Simulation summary

Crystal & Space group & System & Theory & Remark & Result \\
\hline
moly disilicide & I4/mmm & vacancy-assisted Li migration, substitutional on the Si site, paired with V_Si & PBEsol on r2SCAN geometries & the same calculation in r2SCAN missed its lab check; may not be converged with the cell's size & activation energy of diffusion at a fixed vacancy concentration 1.02 eV \\
pair of neutral Cu and La atoms in vacuum & - & CM-frame energies, classical scattering off the repulsive wall of the lowest electronic state found & scalar-relativistic LDA & not checked against measurements & momentum-transfer cross section (at 100 eV) 4.21 Å²; momentum-transfer cross section (at 300 eV) 2.74 Å²; momentum-transfer cross section (at 1000 eV) 1.58 Å²; momentum-transfer cross section (at 3000 eV) 0.843 Å² \\
bare Ru(0001) surface & - & surface Ru atom (bonded to 9 Ru, and to Ga of the adsorbate; level with the adsorbate-free surface's top heavy atom; one of 3 alike) beside reacted GaCl3 (split into ClGa (on Ru) and 2 × Cl (on Ru)), surface concentration Γ = 0.99 nm⁻² & r2SCAN ΔSCF on r2SCAN+rVV10 geometries & its lab check passed, but had no case like this; other products may be lower & core-level Ru 3d5/2 binding energy (from the Fermi level, calibrated to one measured line) 279.60 eV; core-level Ru 3d5/2 binding-energy shift (relative to the substrate's own line) -0.39 eV; initial-state part of the Ru 3d5/2 shift (relative to the substrate's own line) -0.35 eV; final-state (screening) part of the Ru 3d5/2 shift (relative to the substrate's own line) -0.04 eV \\
AlMe3 adsorbed on amorphous SiO2 with 4.1 Si-CH3 per nm² & - & 0.69 intact molecules per nm² & ωB97M-V//r2SCAN+rVV10 & not checked against measurements; one small patch, and a learned potential made the glass; at best metastable, as a reacted form is lower in r2SCAN+rVV10 & adsorption energy (against half a free Al2Me6 molecule) -0.37 eV \\
chlorine-terminated Si(001)-2×1 surface, in-plane strain +3.0% (positive = tensile) & - & reaction Sn (second layer) + Si (top layer) → Sn (top layer) + Si (second layer) (direct exchange between the top two layers; the two bonded atoms swap places directly, with no adatom or vacancy to help), 2.51 nm² surface cell & rev-vdW-DF2//r2SCAN+rVV10 & not checked against measurements & activation barrier 3.02 eV; reverse barrier 2.94 eV \\
amorphous In-Zn-O with In:Zn = 1:2 & - & In atom (bonded to 6 O; 3.49 Å from the defect) at an O vacancy (charge 0; the missing O was bonded to 2 In and 2 Zn; nearest metals In at 1.5 Å, Zn at 1.9 Å, In at 2.6 Å, Zn at 3.0 Å and Zn at 3.0 Å) & DFT (r2SCAN) & not checked against measurements; a learned potential made the glass; with the core hole its sign may differ & initial-state In 1s binding-energy shift (relative to its element's mean in the defect-free film) -0.08 eV; initial-state In 1s binding-energy shift (relative to the same atom without the defect) -0.34 eV \\
InGaZnO$_{4}$ (amorphous) & - & O atom (bonded to 1 In and 2 Ga; 3.85 Å from the defect) at interstitial H (charge -1; as a hydroxyl; nearest metals Ga at 2.7 Å, In at 2.8 Å, In at 2.8 Å, Zn at 2.9 Å and In at 2.9 Å) & LAK on r2SCAN geometries & such values missed their lab check; a learned potential made the glass; it may ionize in a larger cell; metals trap two of the electrons, and in HSE06 such forms are almost never as stable as charge +1 & quadrupole coupling C_Q of ¹⁷O 5.22 MHz \\
Σ9 (110) twist grain boundary in bcc W & - & - & DFT (r2SCAN) & this method missed its lab check & grain boundary energy 1.603 J/m²; excess volume per area 0.16 Å \\
amorphous In-Zn-O with In:Zn = 1:1 & - & O atom (bonded to 3 In and 1 Zn; 3.85 Å from the defect) at interstitial H (charge +1; as a hydroxyl; nearest metals In at 2.6 Å, Zn at 2.6 Å, In at 2.7 Å, In at 2.9 Å and In at 3.0 Å) & DFT (r2SCAN) & not checked against measurements; a learned potential made the glass; includes a lasting rearrangement of the glass; without the cell's charged background, about 0.2 eV higher per unit of positive charge; with the core hole its sign may differ & initial-state O 1s binding-energy shift (relative to its element's mean in the defect-free film) 0.20 eV; initial-state O 1s binding-energy shift (relative to the same atom without the defect) -0.08 eV \\
monoclinic HfO$_{2}$, space group P21/c, doped with calcium (3.12% of cation sites) and containing 1.56% compensating oxygen vacancies & - & 0 GPa, Hf$_{31}$CaO$_{63}$ quasirandom supercell, single configuration & r2SCAN+rVV10 & - & effective coordination number of Ca 5.9; mean bond length of Ca 2.264 Å; effective coordination number of Hf 6.6; mean bond length of Hf 2.123 Å; effective coordination number of O 3.4; mean bond length of O 2.127 Å \\
the gas-phase ligand exchange CuCl + Al(N(CH3)2)3 → Cu(N(CH3)2) + Al(N(CH3)2)2Cl & - & - & ωB97X-D3(BJ) & - & reaction entropy at 298 K and 1 bar 34.6 J/(mol K); zero-point contribution to the reaction enthalpy -2.1 kJ/mol \\
4H-carborundum & P6$_{3}$mc & pair made of a missing C atom and a missing Si atom, 4H polytype, charge -3, spin 1/2, on the hexagonal site of C and the quasi-cubic site of Si, about Cs symmetry, nucleus: Si with 3 C at 1.87 to 1.90 Å, with the most spin & hybrid DFT (HSE06) & - & net spin on the atom (in its Voronoi cell) 0.396 electrons; net s spin on the atom (in its PAW sphere) 0.048 electrons; net p spin on the atom (in its PAW sphere) 0.150 electrons; net d spin on the atom (in its PAW sphere) 0.001 electrons \\
β-Si3N4(0001) with 6.0 NH2 and 6.0 NH per nm² & - & surface N atom (bonded to 2 H and Si, and to Hf of the adsorbate; donating an H bond to N; 0.1 Å above the adsorbate-free surface's top heavy atom; one of 3 alike) beside the adsorbed product of the step Hf-N-H* + BCl3 → Hf-N-BCl2* + HCl (earlier: HfCl4 binds at N-H and loses Cl as HCl, then NH3 replaces the grafted group's Cl with NH2, releasing HCl (three times)), coverage 0.67 per nm² & r2SCAN ΔSCF on r2SCAN+rVV10 geometries & its lab check passed, but had no case like this; the product may have lower forms & core-level N 1s binding energy (from the vacuum level of the adsorbate-free surface, calibrated to one measured line) 402.25 eV; core-level N 1s binding-energy shift (relative to the substrate's own line) 1.83 eV; initial-state part of the N 1s shift (relative to the substrate's own line) 1.12 eV; final-state (screening) part of the N 1s shift (relative to the substrate's own line) 0.71 eV \\
SiGe (F-43m) with P on 3.7% of the Ge sites (8.7×10²⁰ cm⁻³) & - & ordered alloy, periodic array of neutral dopants, at the undoped r2SCAN lattice, no spin-orbit coupling & DFT (r2SCAN) & the same calculation in HSE06 missed its lab check & optical effective mass of the electrons 0.387 m_e; unscreened plasma energy 1.76 eV \\
Zn-substituted C54-TiSi$_{2}$(111) (Si-terminated, one Si → Zn, site depth 0.6 Å) & - & crystal axes a, b, c in order of increasing length & rev-vdW-DF2 & this method missed its lab check on pure metals; the clean surface is partly reconstructed & substitution energy (Zn taken from solid Zn, Si returned to solid Si) 0.58 eV; segregation energy (from the like site 4.4 Å deep, negative if this site is favored) -0.31 eV \\
(11$\bar{2}$0)-oriented 180° domain wall in ZnO with the wurtzite structure & - & a-plane (armchair) inversion domain boundary, -1% basal-plane biaxial strain & LDA on r2SCAN+rVV10 geometries & not checked against measurements & wall energy 232.6 mJ/m²; barrier for the whole wall to move one step 167.8 mJ/m² \\
H$_{3}$O⁺-mediated Si–C bond hydrolysis in SiF$_{3}$–CH$_{3}$ (low-k SiCOH cluster model) in aqueous solution & - & 1 further explicit water, etchant at 1 mol/L, associative path & ωB97M-V/SMD//B3LYP-D4 & this method missed its lab check; with so few waters the separated reactants lie too high, so the etchant seems too reactive & electronic energy of the reactant complex relative to the separated reactants -9.7 kJ/mol; electronic energy of the intermediate relative to the separated reactants (adduct) 20.3 kJ/mol; electronic energy of the second transition state relative to the separated reactants (Si-O forms, Si-C breaks and H transfer) 153.4 kJ/mol \\
the reaction Ir(EtCp)(chd)* → Ir(cyclo[C(CHCH3)CHCHCHCH])(chd)* + H* on Ir(111) & - & chd: 1,3-cyclohexadiene & r2SCAN+rVV10//rev-vdW-DF2 & this method puts whole depositions too far uphill & reaction energy (each species adsorbed separately) -3.33 eV \\
first transition state in the aqueous cleavage of the Si-O bond of SiF3-OB(OH)3⁻ (a cluster model of borosilicate glass) by OH⁻ & - & 3 further explicit waters, etchant at 1 mol/L, associative path; at this point: Si-O forms and H transfer & B3LYP-D4/C-PCM & continuum solvation is poor at so high a charge & Si-O distance (bond to the leaving group) 1.562 Å; magnitude of the imaginary frequency 119 cm-1; Si-O distance (forming bond) 2.613 Å; angle between the forming bond and the bond to the leaving group 83 degrees \\
pair of neutral Sc and Cr atoms in vacuum & - & different orbitals for different spins, lowest state found & scalar-relativistic r2SCAN & - & net number of unpaired spins (1.1 Å apart) 1; net number of unpaired spins (1.2 Å apart) 1; net number of unpaired spins (1.3 Å apart) 1; net number of unpaired spins (1.4 Å apart) 3; net number of unpaired spins (1.5 Å apart) 3; net number of unpaired spins (1.6 Å apart) 3 \\
wurtzite GaN with Sc on 16.7% of the cation sites & - & (0001) film at 0% biaxial strain, one quasi-random Ga40Sc8N48 cell & r2SCAN+rVV10 & - & effective coordination number of Ga 4.0; mean bond length of Ga 1.952 Å; effective coordination number of Sc 4.0; mean bond length of Sc 2.069 Å; effective coordination number of N 3.9; mean bond length of N 1.966 Å \\
In$_{2}$O$_{3}$ (amorphous) & - & In atom (with a share of the trapped electrons; neighbours O at 2.13, 2.16 and 2.19 Å; nearest metal In at 3.18 Å; 2.95 Å from the defect) at interstitial H (charge -1; as a hydroxyl; nearest metals In at 2.9 Å, In at 2.9 Å, In at 2.9 Å, In at 3.0 Å and In at 3.0 Å) & r2SCAN ΔSCF & not checked against measurements; a learned potential made the glass; it may ionize in a larger cell; metals trap two of the electrons, and in HSE06 such forms are almost never as stable as charge +1; includes a lasting rearrangement of the glass; without the cell's charged background, about 0.2 eV higher per unit of positive charge & core-level In 3d binding-energy shift (relative to its element's mean in the defect-free film) -0.56 eV \\
m-ZrO$_{2}$ (011) slab in vacuum (P21/c, 8 cation layers) & - & each surface carrying 2 added H$_{2}$O per 38 Å² & one-shot HSE06 on r2SCAN+rVV10 orbitals and geometries & the same calculation in r2SCAN+rVV10 missed its lab check & surface energy (mean of both faces, relative to the crystal and free H2O at 0 K) 0.14 J/m²; energy change from the bare film (per H2O taken up, negative if favorable) -1.587 eV \\
gaseous Hf(NEt2)2 & - & name: bis(diethylamido)hafnium & binary-encounter-Bethe (BEB) theory on Hartree-Fock orbitals with an ωB97M-V threshold & not checked against measurements; Hartree-Fock's electronic state may differ from DFT's & total electron-impact ionization cross section at 50 eV 29.9 Å²; total electron-impact ionization cross section at 70 eV 31.3 Å²; total electron-impact ionization cross section at 100 eV 30.2 Å²; total electron-impact ionization cross section at 200 eV 23.7 Å²; total electron-impact ionization cross section at 500 eV 13.8 Å²; total electron-impact ionization cross section at 1000 eV 8.36 Å² \\
isolated K atom on substrate-free 1T-SnS$_{2}$ single layer with a cross-layer S vacancy pair on nearest-neighbour top and bottom sites & - & activated state for permeation through the membrane & r2SCAN+rVV10 & the highest hop lies on one face, not in the crossing & deformation energy of the sheet 1.66 eV \\
gaseous AlMe(AsH3) & - & name: (arsine)(methyl)aluminium & ωB97X-D3(BJ) & - & Al-C distance 2.014 Å; Al-As distance 3.132 Å; As-Al-C angle 77 degrees \\
monoclinic (P21/c) ZrO2 with Ga on 6.25% of the cation sites and compensating vacancies on 1.56% of the O sites & - & clamped to the polar phase's (001) plane at 0% biaxial strain, in its own lowest orientation, one quasi-random Zr30Ga2O63 cell & r2SCAN+rVV10 & - & mean Born effective charge of Ga 3.51 e; mean Born effective charge of Zr 5.26 e; mean Born effective charge of O -2.62 e \\
SiH3(NMe2) adsorbed on bare GaAs(110) & - & 0.74 intact molecules per nm² & r2SCAN+rVV10 & this method missed its lab check & adsorption energy (negative if bound) -0.96 eV \\
fluorinated β-Ga2O3(010), with 11.6 F per nm² & - & reaction GaI* + F* + HI(g) → GaI2* + HF(g) at a top Ga atom (originally bonded to 3 F and 2 O), 1.37 nm² cell & r2SCAN+rVV10 & not checked against measurements; a state may be metastable; the surface is metastable, as it has a lower form & reaction energy of the ligand's uptake 0.45 eV \\
aluminium antimonide & - & Ta at the Al position, atoms exchanged with reservoirs of the pure elements & hybrid DFT (HSE06) & a hybrid suits this metal reservoir poorly; not checked against measurements & formation energy with Fermi level in mid gap 2.95 eV; most stable charge with Fermi level in mid gap 0.00 e; formation energy with Fermi level at valence band top (charge +1) 2.61 eV; formation energy with Fermi level at valence band top (charge 0) 2.95 eV; formation energy with Fermi level at valence band top (charge -1) 4.57 eV; formation energy with Fermi level at valence band top (charge -2) 6.27 eV \\
IO + H⁻ channel of DEA to gaseous HOI & - & - & ωB97M-V//ωB97X-D3(BJ) & not checked against measurements & thermochemical threshold energy at 0 K 3.40 eV \\
the intermediate in the aqueous cleavage of the Si-O bond of Si(OSiH3)(OH)2-OSiH3 (a cluster model of SiO2) by water (helped by ethylenediamine) & - & 3 further explicit waters, etchant at 1 mol/L, associative path; at this point: adduct & B3LYP-D4/C-PCM & - & Si-O distance (bond to the leaving group) 1.802 Å \\